Computed values

* W$_{3}$Mo$_{3}$Cr$_{2}$N$_{8}$ [P3m1], carbon at the nitrogen position (CN) (site 8 of 8), x_C = 12.5%: LDA density of states within about 0.4 eV of the Fermi level 0.474 states/eV per atom
* Sc$_{3}$Rh$_{2}$PdGa$_{3}$ [P31m]: vdW-DF3-opt2 density of states within about 0.4 eV of the Fermi level 0.676 states/eV per atom
* Nb$_{2}$Pd$_{9}$Bi [P4/mmm]: vdW-DF-cx density of states within about 0.4 eV of the Fermi level 0.751 states/eV per atom
* β-MoB2 [R-3m]: PBEsol density of states within about 0.4 eV of the Fermi level 0.289 states/eV per atom